Simulation summary

1. wurtzite CoO(0001) with 5.7 bridging OH per nm² (a model of cobalt's native oxide), reaction HfCl4 → HfCl3* + Cl* at a full inhibitor layer of aniline (bound by aniline + OH* → C6H6N* + H2O; 3.6 per nm²), 1.40 nm² cell: HSE06-D3(BJ)//r2SCAN+rVV10 (remark: not checked against measurements; other bonds change too) reaction energy (from the separated reactants to the adsorbed products) -3.39 eV
2. bare Ru(0001), reaction [C6H5N]H* + Ru(EtCp)(NC4H4) → [C6H5N]Ru(NC4H4)* + EtCpH (Ru(EtCp)(NC4H4) = (ethylcyclopentadienyl)(pyrrolyl)ruthenium) at a full inhibitor layer of aniline (bound by aniline → C6H6N* + ½ H2; 1.9 per nm²), 1.57 nm² cell: r2SCAN+rVV10 (remark: not checked against measurements; other bonds change too) reaction energy (from the separated reactants to the adsorbed products) -0.40 eV, reaction energy (from the separated reactants to the separated products) 0.01 eV
3. amorphous SiO2 surface with an OH density of 4.1 nm⁻², reaction O-H* + MoCp2H2 → O-MoH(C5H5)2* + H2 (MoCp2H2 = bis(cyclopentadienyl)dihydridomolybdenum), A = 1.45 nm² per cell: rev-vdW-DF2//r2SCAN+rVV10 (remark: not checked against measurements; one patch of a glass that a learned potential made; the reference surface relaxed to a lower form; the slab has a lower form; the surface rearranged as it relaxed) reaction energy (from the separated reactants to the adsorbed products) -0.92 eV, reaction energy (from the separated reactants to the separated products) -0.86 eV, desorption energy of the gaseous product 0.06 eV
4. *Rh(CH2CHCH2)(CO)2 → *Rh(CH2CHCH)(CO)2 + *H over Rh(211): rev-vdW-DF2 (remark: this method puts whole depositions too far uphill) reaction energy (each species adsorbed separately) -0.11 eV
5. amorphous Al2O3 with 7.2 OH per nm², reaction [C5H7O2]* + Mo(MeCp)(CO)2(NO) → [C5H7O2]Mo(MeCp)(CO)(NO)* + CO (Mo(MeCp)(CO)2(NO) = dicarbonyl(methylcyclopentadienyl)(nitrosyl)molybdenum) at a full inhibitor layer of acetylacetone (enol) (bound by Hacac + OH* → C5H7O2* + H2O; 3.6 per nm²), less one molecule per cell,, 1.11 nm² cell: r2SCAN+rVV10 (remark: not checked against measurements; one patch of a glass that a learned potential made; the slab has a lower form) reaction energy (from the separated reactants to the adsorbed products) 1.43 eV, reaction energy (from the separated reactants to the separated products) 1.43 eV
6. β-Si3N4(0001) with 6.0 OH and 6.0 NH per nm², reaction Ru(tmm)(CO)3 → Ru(tmm)(CO)2* + CO (Ru(tmm)(CO)3 = tricarbonyl(trimethylenemethane)ruthenium) at a full inhibitor layer of (dimethylamino)trimethylsilane (bound by SiMe3(NMe2) + H* → SiC3H9* + C2H7N; 2.0 per nm²), less one molecule per cell,, 1.50 nm² cell: ωB97M-V//r2SCAN+rVV10 (remark: not checked against measurements; the slab has a lower form) reaction energy (from the separated reactants to the adsorbed products) 0.27 eV, reaction energy (from the separated reactants to the separated products) 0.46 eV
7. CCN_ad → C2_ad + N_ad on Al-terminated γ-TiAl (110): r2SCAN+rVV10//rev-vdW-DF2 (remark: not checked against measurements; the slab's lower magnetic state isn't used) reaction energy (each species adsorbed separately) -0.87 eV
8. amorphous TiO2 surface with an OH density of 4.1 nm⁻², reaction [C2H5O]* + Ru(tmm)(CO)3 → [C2H5O]Ru(tmm)(CO)2* + CO (Ru(tmm)(CO)3 = tricarbonyl(trimethylenemethane)ruthenium) at a full inhibitor layer of ethanol (bound by EtOH + OH* → C2H5O* + H2O; 4.1 per nm²), A = 1.46 nm² per cell: rev-vdW-DF2//r2SCAN+rVV10 (remark: not checked against measurements; one patch of a glass that a learned potential made) reaction energy (from the separated reactants to the adsorbed products) 0.84 eV